{"formula": "Bi2MnSr", "sg": "C2, #5", "case": "neutral vacant Mn site (site 2 of 2), 32-atom cell", "xc": "DFT (PBEsol)", "average outward displacement of the defect's nearest neighbors [angstrom]": -0.198, "greatest distance moved by any host atom [angstrom]": 0.263}
{"formula": "NbCl3Br", "sg": "C2/m", "case": "neutral Br interstitial, 30-atom cell", "xc": "HSE06+D3(BJ)", "theoretical maximum bandgap in the neighbourhood of the Fermi energy [eV]": 1.463, "theoretical E_LUMO − E_HOMO [eV]": 1.463, "net magnetic moment of the simulation cell (spin only) [μB]": 1, "maximum local spin moment [μB]": 0.446}
{"formula": "Ca4CuIr", "sg": "C2/c, #15", "xc": "r2SCAN meta-GGA", "cell volume per atom [Å³ per atom]": 27.9}
{"formula": "Pd4AuZn5", "sg": "P4/mmm", "xc": "HSE06 hybrid DFT", "theoretical Eg [eV]": 0.00}
{"formula": "CaGa2Mg5", "sg": "Immm, #71", "case": "Si at the Ga position, 1 in 6", "xc": "DFT-LDA", "remark": "doubtful: it includes the strain energy of another functional's geometry", "substitution energy E_sub [eV]": 0.05}
{"formula": "C7Hf2NbTa4", "sg": "I4mm, #107", "xc": "vdW-DF2", "electronic density of states near the Fermi level (within about 0.4 eV) [states/eV per atom]": 0.321}
{"formula": "bixbyite In2O3", "xc": "MACE-MPA-0 (machine-learned potential)", "formation energy from the elements [eV atom⁻¹]": -1.75, "experiment": "formation enthalpy = -930.9 kJ/mol (298 K)"}
{"formula": "RbKCaH4", "sg": "I4mm", "case": "(100) surface, 4.4 Å film", "xc": "DFT-LDA", "ionization potential [eV]": 4.15}
{"formula": "Fe3Ni8", "sg": "C2/m", "case": "(001) surface, 8.6 Å film", "xc": "HSE12s", "remark": "doubtful: the run may have ended in a false, metastable or unconverged electronic or spin state", "net magnetic moment μ [μ_B/atom]": 1.55}
{"formula": "CoInNi2Sb", "sg": "P-6m2, #187", "xc": "r2SCAN meta-GGA", "cell parameter a [angstrom]": 4.140, "cell parameter along the c axis [angstrom]": 5.147}
{"formula": "Ge4Rh", "sg": "P3_121, #152", "xc": "HSE06 hybrid DFT", "theoretical Eg [eV]": 0.00, "experiment": "band gap = 0 eV (hexagonal, a metal, no gap)"}
{"formula": "Zr4InN3", "sg": "P63/mmc", "case": "neutral In interstitial, 48-atom cell", "xc": "r2SCAN meta-GGA", "greatest distance moved by any host atom [angstrom]": 0.706}
{"formula": "BaMoO3", "sg": "R-3m, #166", "xc": "DFT (PBEsol)", "electronic density of states near the Fermi level (within about 0.4 eV) [states/eV per atom]": 0.390}
{"formula": "Nb2Ta2W5", "sg": "Immm, #71", "xc": "PET-OMat-S (machine-learned potential)", "incompressibility [GPa]": 237}
{"formula": "Cd2HgTe3 (010)", "sg": "Cmc2_1, #36", "case": "11.9 Å film", "xc": "HSE06 hybrid DFT", "surface energy γ [J/m²]": 0.17}
{"formula": "beta-MgMoO4", "sg": "C2/m, #12", "case": "Pd at the Mo position (site 2 of 2), 1 in 4", "xc": "r2SCAN meta-GGA", "theoretical E_LUMO − E_HOMO [eV]": 0.703}
{"formula": "Ir2Mg2Sr (100)", "sg": "I4/mmm, #139", "case": "10.9 Å film", "xc": "revTPSS", "remark": "doubtful: it includes the strain energy of another functional's geometry", "surface energy γ [J/m²]": 1.34}
{"formula": "MgCu2In2S5", "sg": "Cm", "case": "(010) surface, 5.9 Å film", "xc": "r2SCAN meta-GGA", "mean nearest-neighbor separation [angstrom]": 2.309, "distance between the top and bottom atomic planes of the slab [angstrom]": 4.254, "shortest interatomic contact [angstrom]": 2.203}
{"formula": "Mg2RuIn", "sg": "P63/mmc", "case": "(0001) surface, 12.5 Å film", "xc": "HSE06 hybrid DFT", "theoretical Eg [eV]": 0.00}
{"formula": "Mo2S2SeTe", "sg": "Pm, #6", "case": "free-standing 2D crystal, 3 layers", "xc": "TASK", "remark": "doubtful: the gap is so narrow that the bands may be crossed or inverted", "theoretical Eg^dir [eV]": 0.193}
{"formula": "CuNi2 (100)", "sg": "C2/c, #15", "case": "9.5 Å film", "xc": "r2SCAN meta-GGA", "remark": "doubtful", "surface energy γ [J/m²]": 2.29}
{"formula": "Co8Fe3NiPd", "sg": "Cm, #8", "xc": "SevenNet-0 (machine-learned potential)", "polycrystalline transverse sound velocity [km/s]": 2.670, "Debye temperature from elastic constants [K]": 397.3}
{"formula": "Ni2SbSc (10-10)", "sg": "P6_3/mmc, #194", "case": "7.2 Å film", "xc": "HSE06 hybrid DFT", "remark": "doubtful: it includes the strain energy of another functional's geometry", "surface energy γ [J/m²]": 1.76}
{"formula": "AlCo2Cu2", "sg": "I4/mmm, #139", "xc": "PBEsol+DMFT", "long-time d-shell moment in the paramagnet (maximum over sites) [μB]": 0.480, "largest instantaneous d-shell moment m_inst [μB]": 1.423, "m*/m_band": 1.908}